## BeThO3 (Pm-3m, #221)
DFT (r2SCAN) results
ΔH_f: -3.31 eV per atom

## Tl8Al6Si6O24ClF (P23, #195), (100)-oriented surface
DFT (r2SCAN) results
remark: may be polar
surface energy γ: 1.15 J/m^2

## CdSbAs (I212121), (121) surface
r2SCAN+rVV10 results
surface energy γ: 0.60 J/m^2

## PbSb2Te4 (R-3m, #166)
rev-vdW-DF2 results
ΔH_f: -0.20 eV per atom

## Rb2SnTe4 (Pnma, #62)
r2SCAN+rVV10 results
calculated minimum vertical gap between the valence and conduction bands: 0.97 eV

## Nb6N7 (R-3)
DFT (PBEsol) results
ΔH_f: -1.23 eV per atom

## Bi8SiF6 (P1, #1), (10-1)-oriented surface
DFT (r2SCAN) results
remark: perhaps lowered by a distortion
surface energy γ: 0.19 J/m^2

## Pa3SnN4 (P4/mmm, #123)
DFT (r2SCAN) results
B_0: 127 GPa

## Cs3Au7 (Cmmm), (201) surface
r2SCAN+rVV10 results
work function φ: 2.74 eV

## Ca2SnO4 (Pmc21), (001) surface
DFT (r2SCAN) results
remark: may be polar
surface energy γ: 1.36 J/m^2

## Ca2Ru2O7 (P21, #4)
HSE06, on the structure from r2SCAN results
electronic contribution to the dielectric constant: 6.84

## Sr3FeVReO9 (P4mm, #99)
DFT (r2SCAN) results
lowest intraband plasma frequency over all polarization directions: 0.10 eV
intraband plasma frequency maximised over crystal directions: 2.54 eV
ω_p,a: 2.54 eV
plasma frequency along the b axis: 2.54 eV
c-axis plasma energy ħω_p: 0.10 eV
rms Fermi velocity: 3.61 10⁵ m/s